alpha-quartz SiO2 (P3221), C on O's site, charge -1, C1 symmetry by HSE06 at r2SCAN's lattice → average distance between the defect C atom and 2 neighboring Si atoms 1.744 Å
InGaZnO4 (amorphous, low density, 5.24 g/cm³), O atom (bonded to 3 Ga and 1 Zn; 2.86 Å from the defect) at an O vacancy (charge 0; the missing O was bonded to 2 In and 1 Ga; nearest metals In at 1.7 Å, In at 1.8 Å, Ga at 2.2 Å, Ga at 2.9 Å and In at 3.4 Å) by r²SCAN (remark: not checked against measurements; a learned potential made the glass; with the core hole its sign may differ) → initial-state oxygen 1s core-electron binding energy minus its mean value in the film without defects 0.66 eV, O 1s binding energy shift in the initial-state approximation, relative to the same atom without the defect -0.22 eV
the gas-phase dissociative ionization e⁻ + InCl3(py) → InCl2(py)⁺ + Cl + 2 e⁻, py: pyridine by r2SCAN-D4//ωB97X-D3(BJ) (remark: not checked against measurements) → reaction threshold energy from thermochemistry at 0 K 10.51 eV
gas-phase dissociative electron attachment e⁻ + SiMe3(OMe) → SiMe3⁻ + OCH3 by CCSD(T)//ωB97X-D3(BJ) (remark: not checked against measurements) → reaction threshold energy from thermochemistry at 0 K 4.19 eV
AlEt3 adsorbed on hydroxylated monoclinic HfO2(-111), with 2.3 terminal OH, 2.3 bridging OH and 2.3 H2O per nm², coverage 0.76 per nm², intact by r2SCAN+rVV10 (remark: a bond of the surface opens) → substrate deformation energy E_def,sub 0.77 eV, E_def(adsorbate) 0.56 eV, interaction energy of the deformed adsorbate and surface -3.24 eV, nonlocal vdW term of the adsorption energy -0.56 eV
Hf0.5Zr0.5O2:Ge (Pca2₁, Ge on 6.25% of cation sites), (111) film at +1% biaxial strain, one quasi-random Hf15Zr15Ge2O64 cell, uniform polarization reversal with oxygen crossing the cation planes, through Pbcm by HSE06 on r2SCAN+rVV10 geometries → theoretical band gap (at the transition state) 5.18 eV
8-cation-layer α-Al2O3(0001) slab (corundum, R-3c) in vacuum, indexed on a 4.8 × 4.8 × 13.0 Å cell, with 1 H2O taken up on each face per 20 Å² cell by PBEsol on r2SCAN+rVV10 geometries (remark: not checked against measurements; sensitive to the arrangement of H) → vacuum-level difference ΔE_vac between the two sides (absolute value) 0.01 eV
interstitial O near the interface of amorphous HfO2 on amorphous SiO2, 1.8 Å into the amorphous HfO2 from interface 2, bonded to 4 Hf at charge +2, bonded to 2 Hf + 1 Si at charge -2 by HSE (remark: one site in one model; the defect moves or rebonds away from this site) → total spin magnetisation in charge state +1 1 μB, closest-neighbor bond length of the O atom, to Hf, charge state +1 2.119 Å, IAO charge on the oxygen atom (q = +1) -0.85 e, peak single-atom spin from Hirshfeld population analysis, on O, in the +1 charge state 0.52 μB
water interstitial (H2O or 2 OH) in amorphous In-Ga-Zn oxide of atomic ratio In:Ga:Zn = 1:1:2, Fermi level at the conduction band minimum, against water vapour by HSE (remark: a learned potential made the glass; not checked against measurements, and a related check on crystals missed; without dispersion) → standard deviation over sites beside voids of the formation energy (charge 0, as two hydroxyls) 0.32 eV, standard deviation over sites beside voids of the formation energy (charge 0, as a whole molecule) 0.31 eV
SiGe:P (F-43m, N_P = 2.2×10²⁰ cm⁻³, 0.926% of Si sites), ordered alloy, periodic array of neutral dopants, at the undoped r2SCAN lattice, no spin-orbit coupling by r²SCAN (remark: not checked against measurements) → energy separation of the L valley from the lowest conduction band minimum in the undoped crystal 0.421 eV, change in L-valley energy upon doping, measured from the conduction band edge 0.005 eV
clean 2×1-reconstructed Si(001) surface, band of the symmetric Ge-H stretch of GeH2 bonded to Ge (one mode per cell) at the reacting site after the step Ge2H6(g) → Ge2H5* + H* (at neighbouring atoms of two dimers in one row (bare Si and bare Si)), 2.4 nm² cell by r2SCAN+rVV10 (remark: the product may have lower forms) → average interatomic distance in the bonds that stretch 1.526 Å, Cartesian IFC between the bonded atoms in the bond direction 16.4 eV/Å²
alpha-Ga2O3 (R-3c, #167), H interstitial defect (H_i), charge +1 by GGA-PBEsol → H–Ga distance to the 2nd nearest Ga atom 2.22 Å, bond-stretching force constant between hydrogen and its 2nd closest gallium atom 3.1 eV/Å², interatomic distance r(H–O) to the 3rd closest O atom 2.31 Å, H–O bond-stretching force constant k (3rd closest O atom) -0.4 eV/Å², interatomic distance r(H–Ga) to the 3rd closest Ga atom 2.41 Å, H–Ga bond-stretching force constant k (3rd closest Ga atom) 2.0 eV/Å²
amorphous MoO3 with 4.1 OH/nm² (model of the native oxide on Mo), reaction Hf(NMe2)4 → Hf(NMe2)3* + NMe2* (Hf(NMe2)4 = tetrakis(dimethylamido)hafnium) at a full inhibitor layer of (dimethylamino)trimethylsilane (bound by SiMe3(NMe2) + H* → SiC3H9* + C2H7N; 2.7 per nm²), less one molecule per cell,, 1.46 nm² cell, gas at 10 Pa by transition-state theory on optB88-vdW//r2SCAN+rVV10 (remark: not checked against measurements; from a constrained structure, not a true saddle; its electronic state is in doubt; one patch of a glass that a learned potential made; with estimated vibrations) → log10 of the first-order rate constant for reaction of the adsorbed species, in s⁻¹, at 250 °C -0.5
clean Ru(0001), surface Ru atom (bonded to H and 9 Ru, and to C of the adsorbate; 0.1 Å above the adsorbate-free surface's top heavy atom; one of 2 alike) beside the adsorbed product of the step Me* → CH2* + H* (earlier: Me is adsorbed alone), coverage 0.99 per nm² by RPBE ΔSCF on r2SCAN+rVV10 geometries (remark: the product may have lower forms) → ruthenium 3d5/2 electron binding energy below the Fermi level after calibration against a single experimental peak 279.81 eV, Ru 3d5/2 BE shift from the substrate signal -0.19 eV
ZrCo2Si2 (I4/mmm) by GGA-PBEsol (remark: not checked against measurements) → S_F, summed over both spins 25.1 Å⁻², Fermi velocity averaged over the Fermi surface 4.85 ×10⁵ m/s, g(E_F), electronic density of states per atom at the Fermi level 0.461 states/(eV atom)
gaseous AuO⁻, singlet, anion of: gold monoxide by ωB97X-D3(BJ) → r(Au-O) 1.862 Å